DFT results

| Compound | Symmetry | Case | Method | DC dielectric constant specified in the AMSET settings | Effective phonon energy for polar optical scattering [meV] |
|---|---|---|---|---|---|
| β-InSe | - | - | phonons at Γ and the response to a field (r2SCAN+rVV10) | 9.5 | 26 |
| AgCuMgGeTe4 | I-4 | temperature: 900, bands: hse06, carriers: holes, doping: 19 | phonons at Γ and the response to a field (r2SCAN) | 12.9 | 24 |
| CsSnAs | P63mc | temperature: 600, bands: hse06, carriers: holes, doping: 19 | phonons at Γ and the response to a field (r2SCAN) | 12.0 | 14 |
| Ba3Al2Bi4 | C2/c | temperature: 900, bands: hse06, carriers: holes, doping: 19 | phonons at Γ and the response to a field (r2SCAN) | 20.2 | 12 |
| alpha-Al2O3 | - | temperature: 300, bands: hse06, carriers: electrons, doping: 19 | phonons at Γ and the response to a field (r2SCAN) | 9.9 | 104 |
| AgInTeSe | I212121 | temperature: 900, bands: hse06, carriers: holes, doping: 19 | phonons at Γ and the response to a field (r2SCAN) | 12.1 | 21 |
| PdSiSe | Pca21 | temperature: 900, bands: hse06, carriers: holes, doping: 19 | phonons at Γ and the response to a field (r2SCAN+rVV10) | 27.5 | 36 |
| AcAs | Fm-3m | temperature: 300, bands: hse06, carriers: electrons, doping: 19 | phonons at Γ and the response to a field (r2SCAN+rVV10) | 39.7 | 22 |
| MgAs4 | P41212 | temperature: 300, bands: hse06, carriers: holes, doping: 19 | phonons at Γ and the response to a field (r2SCAN) | 14.5 | 23 |
| LiZr2RhIrCuSn2 | R3m | - | phonons at Γ and the response to a field (r2SCAN+rVV10) | 36.3 | 21 |
| Tl2CaTe2 | R-3m | temperature: 600, bands: hse06, carriers: holes, doping: 19 | phonons at Γ and the response to a field (r2SCAN+rVV10) | 18.8 | 16 |
| AuGa5Te8 | P-42m | temperature: 600, bands: hse06, carriers: holes, doping: 19 | phonons at Γ and the response to a field (r2SCAN+rVV10) | 14.0 | 20 |
| Si4TeS2 | Pmn21 | temperature: 900, bands: hse06, carriers: holes, doping: 19 | phonons at Γ and the response to a field (r2SCAN+rVV10) | 11.7 | 25 |
| Hg2As3P | P21 | temperature: 600, bands: hse06, carriers: holes, doping: 19 | phonons at Γ and the response to a field (r2SCAN) | 19.3 | 9 |
| Te5Se | P2/c | temperature: 300, bands: hse06, carriers: holes, doping: 19 | phonons at Γ and the response to a field (r2SCAN) | 14.4 | 9 |
| ordered Hg0.25Cd0.5Zn0.25Sb | P21 | temperature: 600, bands: hse06, carriers: holes, doping: 19 | phonons at Γ and the response to a field (r2SCAN) | 38.0 | 8 |
| Ag2PdO3 | P63cm | - | phonons at Γ and the response to a field (r2SCAN) | 14.9 | 37 |
| CaMg4SnBi2 | P63/mmc | - | phonons at Γ and the response to a field (r2SCAN) | 19.5 | 24 |
| IrZnGa2 | P42nm | temperature: 600, bands: hse06, carriers: holes, doping: 19 | phonons at Γ and the response to a field (r2SCAN) | 30.4 | 21 |
| Ag3Sn2Si3P6 | I-43m | temperature: 600, bands: hse06, carriers: holes, doping: 19 | phonons at Γ and the response to a field (r2SCAN+rVV10) | 24.6 | 19 |
| GaSe3 | P-1 | temperature: 900, bands: hse06, carriers: holes, doping: 19 | phonons at Γ and the response to a field (r2SCAN+rVV10) | 8.5 | 20 |
| ZrIBr | Cm | temperature: 900, bands: hse06, carriers: holes, doping: 19 | phonons at Γ and the response to a field (r2SCAN) | 10.1 | 28 |
| Sb2TeSe2 | Pnma | temperature: 600, bands: hse06, carriers: electrons, doping: 19 | phonons at Γ and the response to a field (r2SCAN+rVV10) | 79.0 | 16 |
| ordered Sn0.5Ge0.5Te | P21/m | - | phonons at Γ and the response to a field (r2SCAN+rVV10) | 30.3 | 17 |
| WO3 | P21/c | temperature: 900, bands: hse06, carriers: electrons, doping: 19 | phonons at Γ and the response to a field (r2SCAN+U) | 40.7 | 85 |
| GaSbTe | Pnma | temperature: 600, bands: hse06, carriers: electrons, doping: 19 | phonons at Γ and the response to a field (r2SCAN+rVV10) | 13.9 | 22 |
| ZrI2 | P63/mmc | temperature: 900, bands: hse06, carriers: holes, doping: 19 | phonons at Γ and the response to a field (r2SCAN) | 10.9 | 28 |
| ordered K0.5Na0.5GaBiSb3 | Pmn21 | temperature: 600, bands: hse06, carriers: electrons, doping: 19 | phonons at Γ and the response to a field (r2SCAN+rVV10) | 17.9 | 14 |
| SrY2Te4 | P2/m | - | phonons at Γ and the response to a field (r2SCAN+rVV10) | 13.5 | 22 |
| ordered AuIn0.5Ga0.5Te2 | I222 | temperature: 600, bands: hse06, carriers: holes, doping: 19 | phonons at Γ and the response to a field (r2SCAN) | 10.6 | 19 |
| ordered GeTe0.75S0.25 | R-3m | temperature: 600, bands: hse06, carriers: holes, doping: 19 | phonons at Γ and the response to a field (r2SCAN+rVV10) | 31.9 | 21 |
| ordered Sn0.5Ge0.5Se0.5S0.5 | P21/m | - | phonons at Γ and the response to a field (r2SCAN+rVV10) | 23.3 | 27 |